* a free-standing (100) film of 8 cation layers cut from polar orthorhombic (Pca21) ZrO2, polar axis c, bare: HSE06 on r2SCAN+rVV10 geometries (remark: this method missed its lab check; the k-mesh can miss a band edge) ionisation energy I from bulk Ev (mean of top and bottom faces) 8.55 eV
* free-standing (110) slab of tetragonal (P42/nmc) Hf0.5Zr0.5O2 with 2 cation layers, indexed on a 3.6 × 3.6 × 5.2 Å cell, Hf and Zr in alternate planes, in-plane lattice relaxed, with areas as cut, bare, held to its symmetry: HSE06 on r2SCAN+rVV10 geometries (remark: not checked against measurements; the film left that phase as it relaxed, and what it became depends on the search; the k-mesh can miss a band edge) mean ionization potential (IP) of the top and bottom surfaces 8.56 eV, χ (mean of both faces) 6.09 eV, calculated band-gap energy (counting any surface states) 2.47 eV